First-principles data

Formula, Symmetry, Case, Method, Remark, Result
CGaZr₃, "Pm-3m, cubic", -, DFT-HSE06, -, density of states within about 0.2 eV of the Fermi level 0.358 states/eV per atom; shear modulus (Hill average) 86.35 GPa; Young's modulus (Hill average) 216.8 GPa; elastic constant C11 308.1 GPa; elastic constant C12 67.79 GPa; elastic constant C44 69.06 GPa
Co₂Ta, "Fd-3m, cubic", "spin-polarized, FM", DFT-r2SCAN, -, density of states within about 0.2 eV of the Fermi level 0.879 states/eV per atom; spin polarisation near the Fermi level 14.88 %; largest spin moment on one atom 1.601 μB
IrO₆Ru₂, "P-3m1, trigonal", "(0001) plane strained biaxially by +1.6%, remaining dimensions unchanged", DFT-HSE06, -, density of states within about 0.2 eV of the Fermi level 0.225 states/eV per atom
Ag₂Ba₂GaPbZn₄, "C2, monoclinic", under uniaxial strain of -0.8% in the [010] direction, DFT-r2SCAN, -, "density of states within about 0.2 eV of the Fermi level 0.424 states/eV per atom; energy relative to the unstrained cell 0.090 meV/atom; uniaxial stress, positive in tension -0.332 GPa"
Ba₂CuPd₃Zn₄, "C222, orthorhombic", -, DFT-HSE06, -, density of states within about 0.2 eV of the Fermi level 0.371 states/eV per atom
AsAuSr, "P-6m2, hexagonal", -2.4% (0001) biaxial strain, TM, -, "density of states within about 0.2 eV of the Fermi level 0.300 states/eV per atom; mean Fermi velocity 4.212 10⁵ m/s; energy relative to the unstrained cell 18.38 meV/atom; mean in-plane stress, positive in tension -5.146 GPa"
Cu₅V, "Cmmm, orthorhombic", cell parameters taken from VNi₅, DFT-r2SCAN, -, density of states within about 0.2 eV of the Fermi level 0.565 states/eV per atom; spin polarisation near the Fermi level 24.63 %; largest spin moment on one atom 1.840 μB
TaNbNi, Fmmm, -, rev-vdW-DF2, -, density of states within about 0.2 eV of the Fermi level 1.117 states/eV per atom
CoHfRuTi, "P4mm, tetragonal", -, TM, -, density of states within about 0.2 eV of the Fermi level 0.750 states/eV per atom; mean Fermi velocity 3.056 10⁵ m/s
Au₄Cu₃Ni, "Pmmm, orthorhombic", -, DFT (LDA), -, density of states within about 0.2 eV of the Fermi level 0.443 states/eV per atom
CuMoPt₂, "I4/mmm, tetragonal", -, DFT-r2SCAN, -, density of states within about 0.2 eV of the Fermi level 0.751 states/eV per atom; mean Fermi velocity 3.248 10⁵ m/s
Au₃CoSn₄, "P-3m1, trigonal", -, DFT-PBEsol, -, density of states within about 0.2 eV of the Fermi level 0.429 states/eV per atom; shear modulus (Hill average) 32.96 GPa; Young's modulus (Hill average) 89.43 GPa; elastic constant C11 134.7 GPa; elastic constant C12 91.10 GPa; elastic constant C13 79.40 GPa
Mo₅NbW₄, "P4/mmm, tetragonal", under uniaxial strain of -2% in the [001] direction, DFT-r2SCAN, -, "density of states within about 0.2 eV of the Fermi level 0.555 states/eV per atom; energy relative to the unstrained cell 9.511 meV/atom; uniaxial stress, positive in tension -9.394 GPa"
Se₃Ti₂, "R-3m, rhombohedral", "+2% [11-20] uniaxial strain, lateral dimensions fixed", rVV10, -, "density of states within about 0.2 eV of the Fermi level 1.055 states/eV per atom; energy relative to the unstrained cell 2.329 meV/atom; uniaxial stress, positive in tension 1.939 GPa"
GaMgZn₂, "Pmma, orthorhombic", "+2% [001] uniaxial strain, lateral dimensions fixed", DFT-HSE06, -, "density of states within about 0.2 eV of the Fermi level 0.279 states/eV per atom; energy relative to the unstrained cell 2.373 meV/atom; uniaxial stress, positive in tension 2.203 GPa"
Ag₂BaSbSi, "I4mm, tetragonal", -, DFT (LDA), -, density of states within about 0.2 eV of the Fermi level 0.273 states/eV per atom
In2B2P3As, P3m1, -, vdW-DF-cx, -, density of states within about 0.2 eV of the Fermi level 0.355 states/eV per atom
Fe₂Pt, "P-3m1, trigonal", P = 10 GPa, DFT-HSE06, -, density of states within about 0.2 eV of the Fermi level 0.378 states/eV per atom; spin polarisation near the Fermi level -38.42 %; largest spin moment on one atom 3.429 μB
CoPt₂Sc₃, "P4/mmm, tetragonal", -0.75% (001) biaxial strain, DFT-PBEsol, -, "density of states within about 0.2 eV of the Fermi level 0.569 states/eV per atom; magnetocrystalline anisotropy (positive for an easy axis) 0.006 meV/atom; magnetocrystalline anisotropy per volume (positive for an easy axis) 0.062 MJ/m³; orbital moment of the most magnetic element 0.038 μB; energy relative to the unstrained cell 1.146 meV/atom; mean in-plane stress, positive in tension -1.275 GPa"
O₂W, "I4₁/amd, tetragonal", -, TM, doubtful, density of states within about 0.2 eV of the Fermi level 0.282 states/eV per atom
Te₄Ti₅, "I4/m, tetragonal", -, MVS, -, density of states within about 0.2 eV of the Fermi level 0.698 states/eV per atom
MoRe₂Te₆, "C2/m, monoclinic", cell parameters taken from Ta₂MoTe₆, r²SCAN+rVV10, -, density of states within about 0.2 eV of the Fermi level 0.802 states/eV per atom
Zr2GeC MAX phase, P63/mmc, "+2.25% biaxial strain in the (0001) plane, other dimensions held", DFT-HSE06, -, "density of states within about 0.2 eV of the Fermi level 0.300 states/eV per atom; energy relative to the unstrained cell 17.85 meV/atom; mean in-plane stress, positive in tension 7.413 GPa"
MoPt2, P6/mmm, -, TPSS, -, density of states within about 0.2 eV of the Fermi level 0.728 states/eV per atom; mean Fermi velocity 5.245 10⁵ m/s